Simulation summary

- LaCoGeH (#129): PBEsol D_calc 7.20 g/cm3, DOS at EF 0.58 per eV per atom
- B2 ScRu (#221): r²SCAN D_calc 7.45 g/cm3, cohesive energy 5.72 eV atom⁻¹, DOS at EF 0.76 per eV per atom [measured: density = 7.4 g/cm³ (B2)]
- TeSeO4 (P21): r2SCAN+rVV10 D_calc 5.30 g/cm3, energy above the convex hull of competing phases 29 meV/atom, cohesive energy 3.69 eV atom⁻¹ [measured: TeSeO4 (Cc): density = 4.927 g/cm³ (X-ray diffraction)]
- NaInTe2 (#122): r2SCAN+rVV10 D_calc 4.39 g/cm3, energy above the convex hull of competing phases 23 meV/atom, cohesive energy 2.90 eV atom⁻¹